PbCdSeTe [P4/nmm], fixed CdHgSeTe cell | HLE17 | density of states within about 0.2 eV of the Fermi level: 0.128 states/eV per atom
21R-carborundum, at a pressure of 8 GPa | revTPSS | calculated band gap: 1.69 eV; vs expt.: SiC (21R, R3m) at ambient pressure: band gap 2.86 eV (4.2 K, indirect, exciton gap (exciton binding energy not added))
C₁₂H₁₆CdN₂O₈ [C2/m] | r2SCAN+D3(BJ) | energy of formation: -0.58 eV/atom
Ni₂Nb₅ [I4/mmm], at a pressure of 4 GPa | GGA-PBEsol | calculated band gap: 0.00 eV